First-principles data

HSE run on TlI3(010) surface (Pnma), 12.4 Å slab finished: theoretical VBM–CBM gap = 2.6 eV
r2SCAN+SOC run on Zr4Bi3 (I-43d) finished: mean density of states in a window of roughly ±0.4 eV centred on EF = 0.737 states/eV per atom
r²SCAN run on Cu5AgNi(11-20) surface (R3m), 6.5 Å slab finished: mean density of states in a window of roughly ±0.2 eV centred on EF = 0.421 states/eV per atom, spin polarization near the Fermi level = -23.92 %, largest single-site spin moment (m_max) = 0.899 Bohr magnetons
r²SCAN run on InCu2BaSe4 (I-42m) finished: theoretical VBM–CBM gap = 0.0 eV
HSE run on Ta5Si3 (Fmmm), Mn_Si defect (10-fold site), substituted fraction x = 1/12 finished: mean density of states in a window of roughly ±0.4 eV centred on EF = 0.256 states/eV per atom, spin polarization near the Fermi level = -7.29 %, total spin magnetic moment of the cell = 4.117 Bohr magnetons, largest single-site spin moment (m_max) = 3.982 Bohr magnetons
GGA-PBEsol run on In2CuPd9 (P4/mmm) finished: mean density of states in a window of roughly ±0.4 eV centred on EF = 0.841 states/eV per atom
r²SCAN run on L12 SnPt3, Sb_Sn defect, substituted fraction x = 1/8 finished: energy of substitution = 1.0 eV
HSE run on 4H-Ge(10-11) surface, d_slab = 7.6 Å, hydrogen termination finished: ionisation energy = 5.0 eV